Simulation summary

adsorbed SiH₃(NiPr₂) on β-Si₃N₄(0001) terminated with 6.0 F plus 6.0 NH per nm², molecular adsorption, coverage 0.67 nm⁻² / rev-vdW-DF2//r2SCAN+rVV10 (remark: not checked against measurements) / electronic adsorption energy ΔE_ads, exothermic negative: -0.49 eV
CHNH_ads on ruthenium (101̄5) / RPBE//rev-vdW-DF2 (remark: the same calculation in rev-vdW-DF2 missed its lab check) / E_form (ref. CH₄(g), NH₃(g), H₂(g)): 1.28 eV
PtIn2 in Fm-3m, r2SCAN structure / r2SCAN + SOC + Boltzmann transport with a constant mean free path (remark: the same calculation in r2SCAN missed its lab check) / ordinary Hall coefficient R0 in the weak-field limit at 295 K (negative for electron-like carriers): 0.675 ×10⁻¹⁰ m³/C
H_i in amorphous InGaZnO₄, averaged across sites / HISS + transition-state theory with r2SCAN prefactors (remark: a learned potential made the glass; not checked against measurements) / log10(k/s⁻¹) for the lowest-barrier proton transfer between O atoms at 100 °C, q = +1: 4.0 / log10(k/s⁻¹) for the lowest-barrier proton transfer between O atoms at 250 °C, q = +1: 6.6 / log10(k/s⁻¹) for the lowest-barrier proton transfer between O atoms at 400 °C, q = +1: 8.0
methylated amorphous SiO2 (a model of SiOCH), with 2.8 Si-CH3 and 1.4 OH per nm², reaction O-H* + Ru(tmm)(CO)3 → O-Ru(CO)3(tmm·H)* (Ru(tmm)(CO)3 = tricarbonyl(trimethylenemethane)ruthenium) at a full inhibitor layer of butyltrihydroxysilane (bound by Si(nBu)(OH)3 → SiC4H11O3* + H*; 2.8 per nm²), less one molecule per cell,, 1.45 nm² cell, gas at 10 Pa / transition-state theory on r2SCAN+rVV10 (remark: not checked against measurements; a higher saddle may lie on the way; a surface atom is drawn up, over an unknown barrier; an unconfirmed saddle; one patch of a glass that a learned potential made; the product can fall back, so it assumes a further step that takes 1 s; the slab may have a lower form; with estimated vibrations) / lg(r_net / s⁻¹) per site, competing pathways excluded, T = 150 °C: -12.9 / lg(r_net / s⁻¹) per site, competing pathways excluded, T = 250 °C: -12.3 / lg(r_net / s⁻¹) per site, competing pathways excluded, T = 350 °C: -12.5
CH₃C(O)NCH₂_ads on copper (111) / detailed balance with unit sticking on rev-vdW-DF2 (remark: this method missed its lab check on binding energies) / desorption rate constant at 200 °C, log10(k/s⁻¹): 5.3 / desorption rate constant at 300 °C, log10(k/s⁻¹): 7.6 / desorption rate constant at 400 °C, log10(k/s⁻¹): 9.2
[Hg(NH₃)(OH)(H₂O)₂]+ in water, distorted seesaw, singlet / ωB97M-V/SMD//B3LYP-D4 with no outer waters / highest occupied orbital eigenvalue εH: -10.873 eV / E(LUMO) (may correspond to a diffuse state): 0.260 eV / implicit solvation energy: -362.9 kJ mol⁻¹ / electric dipole moment with respect to the center of mass: 13.77 D
amorphous In-Ga-Zn oxide (In:Ga:Zn = 4:1:1), In atom (neighbours O at 2.13, 2.14, 2.17, 2.27 and 2.34 Å; H at 1.85 Å; nearest metal In at 3.15 Å; 1.84 Å from the defect) at interstitial H (charge -1; as H on metal; nearest metals In at 1.8 Å, In at 1.9 Å, Zn at 3.1 Å, In at 3.3 Å and Ga at 3.3 Å) / r2SCAN ΔSCF (remark: not checked against measurements; a learned potential made the glass; usually not the lowest form at this charge; without the cell's charged background, about 0.2 eV higher per unit of positive charge) / XPS chemical shift ΔEb of the In 3d level relative to its mean in the defect-free film: -0.04 eV